Simulation summary

We ran RPBE//rev-vdW-DF2 on the reaction SiFCH3* → CH3* + SiF* on Ru(0001) and found that its Ea from the adsorbed reactant is 0.44 eV.
When oxygen vacancy point defect in non-crystalline InGaZnO4 (168-atom sample no. 4) is calculated with HSE06 (remark: a learned potential made the glass; not checked against measurements; the RPA puts such levels lower in energy), the defect level +2/0 below EC (positive = below the CBM), with each charge state at its minimum-energy site is -0.24 eV.
We ran transition-state theory with Eckart tunneling on ωB97M-V//ωB97X-D3(BJ) on TiF4 + Al(CH3)3 → Ti(CH3)F3 + Al(CH3)2F (gas-phase ligand exchange) (remark: not checked against measurements; overstated, as the saddle lies below the reactants) and found that its log₁₀ of the second-order rate constant (cm³ molecule⁻¹ s⁻¹) in the infinite-pressure limit at 100 °C is -9.5, its log₁₀ of the second-order rate constant (cm³ molecule⁻¹ s⁻¹) in the infinite-pressure limit at 200 °C is -9.6, its log₁₀ of the second-order rate constant (cm³ molecule⁻¹ s⁻¹) in the infinite-pressure limit at 300 °C is -10.1 and its log₁₀ of the second-order rate constant (cm³ molecule⁻¹ s⁻¹) in the infinite-pressure limit at 400 °C is -10.5.
We ran ωB97M-V//r2SCAN+rVV10 on the etch reaction GaF3(s) + Hacac(g) → GaF2(acac)(g) + HF(g) of solid GaF3 (R-3c) (remark: only r2SCAN+rVV10 has a lab check's verdict) and found that its overall reaction energy, normalised to the number of atoms removed is 1.64 eV.
We ran r2SCAN on an O atom (bonded to 1 In and 2 Ga; 1.92 Å from the defect) at interstitial H (charge -1; as a hydroxyl; nearest metals Ga at 2.5 Å, In at 2.6 Å, Ga at 2.6 Å, In at 2.8 Å and Ga at 2.9 Å) in amorphous indium gallium oxide with an atomic In:Ga ratio of 1:2 (remark: not checked against measurements; a learned potential made the glass; metals trap two of the electrons, and in HSE06 such forms are almost never as stable as charge +1; includes a lasting rearrangement of the glass; without the cell's charged background, about 0.2 eV higher per unit of positive charge; with the core hole its sign may differ) and found that its initial-state chemical shift of the O 1s binding energy from its mean in the defect-free film is -0.19 eV and its O 1s binding energy shift in the initial-state approximation, relative to the same atom without the defect is 0.20 eV.
When adsorbed O atom on O-precovered Rh(111), precoverage 6.0 × 10¹⁴ cm⁻² (1.01 nm² cell) is calculated with rev-vdW-DF2, the shortest adsorbate-to-substrate O–Rh bond distance is 1.96 Å.
When gaseous CHCl⁺ (doublet, cation of: chloromethylene) is calculated with ωB97X-D3(BJ), the d(C–H) is 1.099 Å, the d(C–Cl) is 1.542 Å and the Cl-C-H bond angle is 133 °.
When the prereaction complex for the ligand exchange NbF5(g) + Al(CH3)2Cl(g) → NbClF4(g) + Al(CH3)2F(g) (singlet) is calculated with PW6B95-D3(BJ)//ωB97X-D3(BJ) (remark: not checked against measurements), the H(298 K) − ΣH(free reactants, 298 K) is -90.6 kJ mol⁻¹.
When the second intermediate in the aqueous cleavage of the Si-N bond of SiF-NH at a corner of the cage Si4(NH)6, whose other corners bear H (a cluster model of silicon nitride) by OH⁻ (3 further explicit waters, etchant at 1 mol/L, associative path; at this point: adduct) is calculated with B3LYP-D4/C-PCM, the interatomic distance r(Si-N) for the bond to the departing group is 2.037 Å, the new-bond length d(Si–O) is 1.680 Å and the bond angle between the newly attached and departing groups is 83 °.
When gaseous MoClBr2 (name: dibromochloromolybdenum) is calculated with ωB97X-D3(BJ), the zero point energy (ZPE) is 0.079 eV.
When an O atom (bonded to 2 In and 1 Ga at 1.84 to 2.13 Å) in amorphous oxide with a metal composition of In:Ga:Zn = 2:2:1 (defect-free, quenched sample 4) is calculated with HSE06 on r2SCAN geometries (remark: such values missed their lab check; a learned potential made the glass), the electric quadrupole coupling constant C_Q of the O-17 nucleus is 4.20 MHz.
We ran RPBE//rev-vdW-DF2 on EtCp adsorbed on Si-terminated NiSi2(111) (remark: the same calculation in rev-vdW-DF2 missed its lab check) and found that its formation energy ΔEf with respect to gaseous CH4 and H2 is 8.03 eV.